According to harmonic transition-state theory on optB88-vdW//rev-vdW-DF2, the surface reaction CH3CHC(O)CHCCHCHCH(ads) + O(ads) → CH3CHC(O)CHCCHCHC(ads) + OH(ads) on Ru(0001) (remark: the same calculation in rev-vdW-DF2 missed its lab check on barriers) has a log10 of the forward reaction rate per site in s⁻¹ at unit coverages and 200 °C of -1.7, a log10 of the forward reaction rate per site in s⁻¹ at unit coverages and 300 °C of 0.9, a log10 of the forward reaction rate per site in s⁻¹ at unit coverages and 400 °C of 2.8 and a log10 of the reverse rate constant in s⁻¹ at 300 °C, per site at unit coverages of 4.1. According to harmonic transition-state theory on optB88-vdW//rev-vdW-DF2, the reaction MoCp(CO)2(NO)* → Mo(CO)2(NO)* + (Cp)* on Mo(110) precovered with 11.4 H per nm² (slab area 1.75 × 10⁻¹⁴ cm² per cell) (remark: the same calculation in rev-vdW-DF2 missed its lab check on clean surfaces' barriers; an adsorbed state may be short-lived; DFT didn't follow the whole path; may be too fast, as any rise to the separated fragments isn't counted) has a log10 kf(200 °C) in s⁻¹ of -31.3, a log10 kf(300 °C) in s⁻¹ of -23.5 and a log10 kf(400 °C) in s⁻¹ of -17.9. According to harmonic transition-state theory on optB88-vdW//rev-vdW-DF2, CCHCHCHC* → CHCHCHC* + C* on O-precovered Rh(111) (6.0 O/nm²) (slab area 1.01 × 10⁻¹⁴ cm² per cell) (remark: the same calculation in rev-vdW-DF2 missed its lab check on clean surfaces' barriers) has a log10 kf(200 °C) in s⁻¹ of -7.0, a log10 kf(300 °C) in s⁻¹ of -3.6, a log10 kf(400 °C) in s⁻¹ of -1.2 and a log10 of the reverse rate constant in s⁻¹ at 300 °C, per site at unit coverages of 5.2. According to harmonic transition-state theory on rev-vdW-DF2, the reaction Mo(OH)* + H* → Mo* + H2O* on Si-terminated Mo5Si3(110) (remark: this method missed its lab check on barriers; probably too high; only an estimate, as no saddle converged) has a log10 of the forward reaction rate per site in s⁻¹ at unit coverages and 200 °C of -6.9, a log10 of the forward reaction rate per site in s⁻¹ at unit coverages and 300 °C of -3.3, a log10 of the forward reaction rate per site in s⁻¹ at unit coverages and 400 °C of -0.7 and a log10 of the reverse rate constant in s⁻¹ at 300 °C, per site at unit coverages of 13.1. At the harmonic transition-state theory on optB88-vdW//rev-vdW-DF2 level, the reaction IrCl* → Ir* + Cl* on Ir(111) precovered with 7.8 CO per nm² (slab area 1.03 × 10⁻¹⁴ cm² per cell) (remark: the same calculation in rev-vdW-DF2 missed its lab check on clean surfaces' barriers; the layer rearranges into a higher form than its reference, and a lower one may exist) shows a log10 kf(200 °C) in s⁻¹ of -2.7, a log10 kf(300 °C) in s⁻¹ of -0.1, a log10 kf(400 °C) in s⁻¹ of 1.7 and a log10 of the reverse rate constant in s⁻¹ at 300 °C, per site at unit coverages of 7.4.